## H-terminated Si(001)-(2×1) except at the reaction site, reaction Si2H6(g) → SiH3* + SiH3* (dissociative adsorption) at the two atoms of one dimer (bare Si and bare Si), 2.36 nm² cell
transition-state theory on rev-vdW-DF2//r2SCAN+rVV10 results
remark: r2SCAN+rVV10 missed its lab check on barriers
log10 r (r in s⁻¹ per free site), from the gas phase at 1 Torr and 400 °C: 1.4
log10 r (r in s⁻¹ per free site), from the gas phase at 1 Torr and 600 °C: 1.6
log10 r (r in s⁻¹ per free site), from the gas phase at 1 Torr and 800 °C: 1.8
log10 r (r in s⁻¹ per free site), from the gas phase at 1 Torr and 1000 °C: 2.0
log10 of the rate constant in s⁻¹ from the adsorbed state at 400 °C: 9.4
log10 of the rate constant in s⁻¹ from the adsorbed state at 600 °C: 10.2